DFT results

Formula; Space group; System; Functional; Result
Cs2HgGeSe4; I-42m, No. 121; -; PET-OMAD-S (machine-learned potential); "elastic stiffness coefficient c44 6.35 GPa; polycrystalline Poisson's ratio ν (Hill average) 0.299; longitudinal wave speed c_L in a polycrystal 2.381 km s⁻¹; aggregate shear-wave velocity V_S 1.275 km s⁻¹; Debye characteristic temperature from elastic data 134.4 K"
Mg2CdZnO4; R-3m; at 5 GPa; r2SCAN; volumetric strain -2.764 %
MgCdZn4O6; P3m1, No. 156; -; r2SCAN; hole effective mass m_h* harmonically averaged over directions 0.863 m₀
BaMg3Te4; P4/mmm; -; HSE06; calculated lowest direct bandgap 1.112 eV